| Crystal | Space group | System | Functional | Remark | Result |
|---|---|---|---|---|---|
| luzonite Ga3AlAs4 | P-43m | Ag on Ga's site, an ordered alloy | HSE06 | - | free-to-bound emission linewidth at room temperature (electron capture in charge state -1) 0.18 eV |
| ordered In$_{0.25}$Al$_{0.75}$As | P$\bar{4}$3m, no. 215 | germanium at the indium position, alloy with an ordered atomic arrangement | DD-RSH-CAM | not converged with the cell's size; a lower state may be missing; a charge may not be stable; this method missed its lab check on levels | emission linewidth at room temperature for hole capture by the 0 charge state 0.24 eV |
| Al8SbAs7 | F-43m | interstitial Ti, an ordered alloy | HSE06 | a lower state may be missing; this method missed its lab check on levels | free-to-bound emission linewidth at room temperature (electron capture in charge state +2) 0.21 eV |
| cubic La2O3 | Ia-3 | Ag on La's site, on the 24d site with 6 O neighbours at a mean 2.45 Å | DD-RSH-CAM | a charge may not be stable | free-to-bound emission linewidth at room temperature (electron capture in charge state -1) 0.78 eV |
| ferroelectric LiTaO3 | R3c | Rh on Ta's site | DD-RSH-CAM | - | free-to-bound emission linewidth at room temperature (electron capture in charge state -1) 0.73 eV |
| gallium antimonide (GaSb) | - | platinum at the gallium position | HSE06 | an unsure finite-size correction | free-to-bound emission linewidth at room temperature (electron capture in charge state 0) 0.22 eV |
| ordered Sc$_{0.125}$Al$_{0.875}$N | Cm, no. 8 | palladium at the scandium position, alloy with an ordered atomic arrangement | HSE06 | - | emission linewidth at room temperature for hole capture by the -1 charge state 0.52 eV |
| InAl3P4 | P-43m | Pt on In's site, an ordered alloy | HSE06 | - | emission linewidth at room temperature for hole capture by the -1 charge state 0.27 eV |